[r²SCAN+rVV10] fluorinated rutile TiO₂(110) surface with 5.2 terminal and 5.2 bridging F atoms per nm², etch step *TiF + *O + HF(g) + HF(g) → *TiF-F + *O-H + HF(g) (HF splitting its H-F bond over TiF and O, with a second HF as the proton's relay), 1.15 nm² supercell (remark: not checked against measurements; other bonds change too; sensitive to the slab's thickness; the surface is metastable, as it has a lower form): reaction energy (from the separated reactants to the separated products, at the best site found) = 0.07 eV
[r²SCAN+rVV10//rev-vdW-DF2] conversion of adsorbed CH₃OH and adsorbed fluorine into adsorbed CH₃O and adsorbed HF on Ir(211) (remark: not checked against measurements): reaction energy (each species adsorbed separately) = 0.17 eV
[optB88-vdW//r²SCAN+rVV10] pristine (100) surface of TiN, reaction MoCl5 → MoCl4* + Cl* at a full inhibitor layer of thiophene (bound by thiophene → C4H3S* + ½ H2; 3.9 per nm²), surface cell area 1.78 nm² (remark: not checked against measurements): reaction energy (from the separated reactants to the adsorbed products) = -1.68 eV
[r²SCAN+rVV10//rev-vdW-DF2] dissociation of adsorbed AlH₂I into AlH₂* and I* on Al-terminated Al₃Ta(110) (remark: this method puts whole depositions too far uphill): reaction energy (each species adsorbed separately) = 0.53 eV
[HSE06-D3(BJ)//r²SCAN+rVV10] amorphous Si3N4 with 4.3 NH2 and 4.3 NH per nm², reaction APTES → C9H22NO3Si* + H* (by N-H scission, opening one of the surface's Si-N bonds; APTES = (3-aminopropyl)triethoxysilane), 1.16 nm² cell (remark: not checked against measurements; its edge-sharing tetrahedra may be unusually reactive; one patch of a glass that a learned potential made; the slab has a lower form): reaction energy (from the separated reactants to the adsorbed products, with the surface annealed) = -1.30 eV
[r²SCAN+rVV10] bare Ru(0001), reaction Ru(dmbd)(CO)3 → C9H9O3Ru* + H* (by C-H scission; Ru(dmbd)(CO)3 = tricarbonyl(2,3-dimethylbutadiene)ruthenium) at a full inhibitor layer of bis(dimethylamino)dimethylsilane (bound by SiMe2(NMe2)2 → SiC6H17N2* + ½ H2; 1.9 per nm²), 1.57 nm² cell (remark: not checked against measurements; the inhibitors move aside, over an unknown barrier): reaction energy (from the separated reactants to the adsorbed products) = -0.25 eV
[HSE06-D3(BJ)//r²SCAN+rVV10] a-Al₂O₃ slab with 7.2 surface OH per nm², reaction [C2H5O]* + Mo(PhEt)2 → [C2H5O]Mo(PhEt)* + PhEt (Mo(PhEt)2 = bis(ethylbenzene)molybdenum) at a full inhibitor layer of ethanol (bound by EtOH + OH* → C2H5O* + H2O; 5.4 per nm²), less one molecule per cell,, surface cell area 1.11 nm² (remark: not checked against measurements; one patch of a glass that a learned potential made; the separated products may be too high; the slab has a lower form): reaction energy (from the separated reactants to the separated products) = 1.98 eV
[r²SCAN+rVV10//rev-vdW-DF2] reaction Ta(HN(CH3)2)(N(CH3)2)(NH2)* → Ta(N(CH3)2)(NH2)* + HN(CH3)2* on N-terminated ε-TaN(10-11) (remark: this method puts whole depositions too far uphill): reaction energy (each species adsorbed separately) = -0.59 eV
[r²SCAN+rVV10] silicon-rich hydrogenated amorphous silicon nitride (SiN:H) with 13% H (modelled as Si52N56H16), reaction Si-N + NH3 → Si-NH2 + H-N of one molecule with one Si-N bond, lowest found in a search over such bonds (remark: this method missed its lab check on reaction energies; the glass is a bond-switching model): reaction energy (from the free gas and the empty glass, negative if favourable) = -0.84 eV
[r²SCAN+rVV10//rev-vdW-DF2] dissociation of adsorbed CHOH into HCO* and H* on Si-terminated TaSi₂(101̄2) (remark: not checked against measurements; the surface itself rearranges): reaction energy (each species adsorbed separately) = -0.67 eV
[ωB97M-V//r²SCAN+rVV10] GaN (0001) (otherwise H-covered, in-plane strain: −3.0%), reaction NH2* + H* → NH3(g) (recombinative desorption) at two neighbouring top atoms (Ga-NH2 and Ga-H), H coverage of 3/4 monolayer, surface supercell of 0.99 nm² (remark: not checked against measurements; the surface rearranged as it relaxed): reaction energy (to the separated products) = 3.25 eV, reaction energy (to the adsorbed products, before desorption) = 1.45 eV, desorption energy of the gaseous product = 1.80 eV
[RPBE//rev-vdW-DF2] the reaction Al(C2H5)2* → Al(C2H5)* + C2H5* on Al/Rh-terminated RhAl(110) (remark: this method puts whole depositions too far uphill): reaction energy (each species adsorbed separately) = -0.33 eV
[r²SCAN+rVV10] bare Mo(110), reaction MoCl5 → MoCl4* + Cl* at a full inhibitor layer of butanethiol (bound by BuSH → C4H9S* + ½ H2; 5.9 per nm²), 1.54 nm² cell (remark: not checked against measurements; the inhibitors move aside, over an unknown barrier): reaction energy (from the separated reactants to the adsorbed products) = -1.52 eV
[RPBE//rev-vdW-DF2] the reaction SiH2CH3* → SiHCH3* + H* on Si-terminated PtSi(011) (axes b < a < c) (remark: not checked against measurements): reaction energy (each species adsorbed separately) = -0.13 eV
[RPBE//rev-vdW-DF2] the reaction TiBr2* → TiBr* + Br* on Si-terminated C49-TiSi2(021) (axes a < c < b) (remark: this method puts whole depositions too far uphill): reaction energy (each species adsorbed separately) = -0.35 eV
[r²SCAN+rVV10//rev-vdW-DF2] reaction CH₂CO* → CH₂* + CO* on Ni-terminated δ-Ni₂Si(100) (axes b < a < c) (remark: not checked against measurements): reaction energy (each species adsorbed separately) = -0.57 eV
[RPBE//r²SCAN+rVV10] bare (110) surface of rutile SnO₂, etch step HF(g) → F (on 1 Sn) + H (on 1 O) (HF splitting its H-F bond, starting over Sn and O), 1.29 nm² supercell (remark: not checked against measurements; sensitive to the slab's thickness): reaction energy (from the separated reactants to the product) = -1.49 eV
[rev-vdW-DF2] CH₂NC* → CH₂* + CN* over the Si-terminated (011) facet of RhSi (MnP-type structure, b < a < c) (remark: not checked against measurements): reaction energy (each species adsorbed separately) = 0.20 eV
[optB88-vdW//rev-vdW-DF2] reaction HiPr-amd* → iPr-amd* + H* on Co(0001), HiPr-amd: N,N'-diisopropylacetamidine, iPr-amd: N,N'-diisopropylacetamidinate (remark: not checked against measurements): reaction energy (each species adsorbed separately) = -0.38 eV
[r²SCAN+rVV10] clean AlN(101̄0) surface, reaction H2O(g) → OH* + H* (dissociative adsorption; OH goes to the Al atom and H to the N atom) at two top atoms that surface each other across a trough (bare Al and bare N), 1.23 nm² supercell (remark: not checked against measurements): reaction energy (from the separated reactants to the product) = -2.86 eV
[rev-vdW-DF2] CH₃NC(CH₃)NC(a) → CH₃CNCH₃(a) + CN(a) on the copper (111) surface (remark: not checked against measurements): reaction energy (each species adsorbed separately) = 0.32 eV
[optB88-vdW//rev-vdW-DF2] the reaction W(Cp)* + O* → W(cyclo[CCHCHCHCH])* + OH* on W(110) (remark: this method puts whole depositions too far uphill): reaction energy (each species adsorbed separately) = 1.09 eV
[optB88-vdW//rev-vdW-DF2] reaction Co(tmeda)(C2H5)Cl* → Co(tmeda)Cl* + C2H5* on Al/Co-terminated CoAl(110), tmeda: tetramethylethylenediamine (remark: this method puts whole depositions too far uphill; the program warned about an electronic state): reaction energy (each species adsorbed separately) = -1.01 eV
[r²SCAN+rVV10//rev-vdW-DF2] splitting of surface-bound SiBr into adsorbed bromine and silicon atoms on Si-terminated tetragonal MoSi₂(112) (remark: not checked against measurements; the surface itself rearranges): reaction energy (each species adsorbed separately) = -0.55 eV